[HSE06-D3(BJ)//r2SCAN+rVV10] fluorinated (-111)-oriented slab of monoclinic ZrO2 with 18.0 × 10¹⁴ fluorine atoms per cm², reaction ZrH2* + F* + SiH4(g) → ZrH3* + SiH3F(g) at a top Zr atom (originally bonded to 6 F; already out on the surface, 6.4 Å from its lattice site), surface: rebuilt, cell area: 1.33 nm² (remark: not checked against measurements; includes a rearrangement of the surface; the surface has many rebuilt forms, and lower ones may exist; the surface is metastable, as it has a lower form): reaction energy of the ligand uptake step = 0.39 eV
[HSE06-D3(BJ)//r2SCAN+rVV10] six-coordinate site of α-AlF3(01-12), reaction Al(SCH3)* + F* + CH3SH(g) → Al(SCH3)2* + HF(g) at a top Al atom (originally bonded to 6 F), cell area 1.92 nm² (remark: not checked against measurements): reaction energy of the ligand uptake step = 0.51 eV